Calculated properties

Formula; Symmetry; Case; Functional; Remark; Typical Si–Si nearest-neighbor distance [Å]; Typical nearest-neighbor distance from Si to Ti [Å]; Typical Ti–Ti nearest-neighbor distance [Å]
TiSi; Pnma; disorder due to antisite defects, long-range order parameter S = 0.90 (S = 1 fully ordered, S = 0 fully random), ferromagnetic starting moments; PBEsol; relaxed without spin; 2.39; 2.54; 3.10